The (0001) surface of hexagonal La2O3 (thickness t = 18.1 Å) was studied in PBEsol, where its mean distance to the nearest neighbour equals 2.416 Å, its distance between the film's outermost nuclei equals 16.25 Å and its shortest distance between two atoms equals 2.337 Å.

A nanosheet of rhombohedral Bi2Se3 (number of layers: 1) was studied in r²SCAN+D3(BJ), where its mean distance to the nearest neighbour equals 2.894 Å, its height between the outermost atoms equals 7.002 Å and its lattice constant a equals 4.131 Å.

A nanosheet of YCI [C2/m] (number of layers: 1) was studied in r²SCAN+D3(BJ), where its mean distance to the nearest neighbour equals 2.251 Å, its height between the outermost atoms equals 6.956 Å, its lattice constant a equals 3.890 Å and its lattice constant b equals 7.253 Å.

Within PBE, the (100) surface of Fe3Co2Ni [Cmmm] (thickness t = 7.8 Å) is found to have a mean distance to the nearest neighbour of 2.423 Å, a distance between the film's outermost nuclei of 6.032 Å and a shortest distance between two atoms of 2.379 Å.